Computed values

(100) AlGa₂NP₂ surface (space group I-4m2), 7.3 Å film by HISS → EA 3.92 eV
SnGaZr₄N₂ (space group P-6m2), neutral interstitial Zr (Zrᵢ), 32-atom cell by r2SCAN → DOS within ~0.4 eV of EF 0.452 states/eV per atom
(010) LaHS₂ surface (space group P2₁/m), 13.2 Å film by BLYP (remark: doubtful: it includes the strain energy of another functional's geometry) → specific surface energy 0.34 J m-2
(100) CuAg₃ surface (space group P4/nmm), 4.3 Å film by PBEsol → specific surface energy 1.32 J m-2